{"compound": "TiBeSi", "space_group": "P-6m2", "method": "r²SCAN", "bulk modulus [GPa]": 141}
{"compound": "monoclinic GeO4Pt", "space_group": "#10", "method": "r²SCAN", "mean linear thermal expansion at 300 K in the full quasi-harmonic approximation by r2SCAN [10⁻⁶/K]": 5.1, "share of the positive part of the expansion at 300 K that modes with a negative Grüneisen parameter cancel, by r2SCAN [%]": 0.00, "ratio of the lattice thermal conductivity to the linear expansion at 300 K in r2SCAN [MW/m]": 6.41}
{"compound": "trigonal C4NNb5", "space_group": "#164", "method": "r²SCAN", "density [g/cm³]": 7.86, "energy above competing phases [meV/atom]": 22, "cohesive energy [eV/atom]": 7.50, "states at Fermi level [per eV per atom]": 0.28}
{"compound": "δ-Sb2Te(01-11) slab", "method": "r2SCAN+D4", "surface energy [J/m2]": 0.43}
{"compound": "orthorhombic Hf2Nb5Tc", "space_group": "#25", "method": "r²SCAN", "calculated band gap [eV]": 0.00}
{"compound": "tetragonal Ni5Te4", "space_group": "#87", "method": "r²SCAN", "remark": "the magnetic order is undecided", "net moment [μB/atom]": 0.00}
{"compound": "orthorhombic Cu3Gd2Mn2Ni5(110) slab", "space_group": "#36", "method": "r²SCAN", "work function [eV]": 3.65}
{"compound": "rhombohedral InNSZn", "space_group": "#160", "method": "HSE", "least vertical distance from the electrons' band to the next, near its edge, in HSE06, up to 5 eV [eV]": 1.82}